1. Zr-Pd-Zn compound ZrPd<sub>5</sub>Zn<sub>4</sub> (P4/mmm): GGA-PBEsol density of electronic states g(E) within roughly 0.4 eV on either side of the Fermi level 0.425 states/eV per atom
2. Pt-Ag compound PtAg<sub>4</sub> (I4/m): GGA-PBEsol cell volume per atom 16.2 A^3/atom
3. Fe2CoNi3 (Cmmm), (010) surface, 5.2 Å film: HSE06 hybrid DFT net spin moment 1.82 μ_B/atom
4. Mo<sub>4</sub>AsP<sub>7</sub> (P1): PET-OMat-S (machine-learned potential) speed of sound (shear waves, polycrystal) 4.099 km/s, Debye characteristic temperature from elastic data 547.9 K
5. Au3Ag7 (P-1), Pt substituting for Au (next to 10 Ag and 2 Au), 1 in 9: GAM (remark: doubtful) density of electronic states g(E) within roughly 0.4 eV on either side of the Fermi level 0.249 states/eV per atom
6. Fe-Co-Al compound Fe<sub>2</sub>Co<sub>7</sub>Al<sub>3</sub> (Immm): EAM (force field) Voigt–Reuss–Hill shear modulus 62.88 GPa, modulus of elasticity (Hill average) 168.5 GPa, maximum zone-centre vibrational frequency of the computational cell 359.9 cm-1, mixing enthalpy with respect to Fm-3m Fe<sub>3</sub>Al and Fm-3m Co<sub>3</sub>Al -15.55 meV atom⁻¹, ν<sub>VRH</sub> 0.340, aggregate compressional wave velocity V<sub>P</sub> 6.117 km/s
7. RbNa5As2 (Immm), neutral As vacancy, 32-atom cell: r2SCAN meta-GGA highest spin magnetic moment among all atomic sites 0.047 μ_B
8. Sr4CrMoO8 (Cmmm): r2SCAN meta-GGA net spin moment 0.26 μ_B/atom
9. platinum nickel oxide (PtNi<sub>3</sub>O<sub>6</sub>) (R3), Au<sub>Ni</sub> (site 3 of 3), 1 of 12 replaced: r2SCAN+rVV10 ΔE<sub>sub</sub> 3.97 eV
10. GeSi3 (Pmm2): mBJ calculated largest spacing between adjacent energy levels near the Fermi level 0.886 eV, calculated energy gap between occupied and unoccupied states 0.886 eV
11. Y3CTe (Cmcm), Hf substituting for Y (14-fold site), 1 in 18: AM05 density of electronic states g(E) within roughly 0.4 eV on either side of the Fermi level 0.738 states/eV per atom
12. Sc-Ni-Cu compound Sc<sub>4</sub>NiCu<sub>3</sub> (P4/mmm), (110) face, thickness t = 11.2 Å: HISS E<sub>vac</sub> − E<sub>F</sub> 3.51 eV
13. HgZn<sub>3</sub>STe<sub>3</sub> (P3m1): r2SCAN0 calculated largest spacing between adjacent energy levels near the Fermi level 1.373 eV, calculated energy gap between occupied and unoccupied states 1.373 eV
14. WO3 (P4/nmm), Li substituting for W, 1 in 8: r2SCAN meta-GGA total magnetic moment per cell 1 μ_B
15. GaVO<sub>4</sub> (gallium vanadate) (Pnc2): GGA-PBEsol incompressibility 191 GPa
16. stannite Cu2HgSnTe4, point defect Mn_Hg, 1/4 substitution: MACE-MPA-0 (machine-learned potential) ΔE<sub>sub</sub> 0.04 eV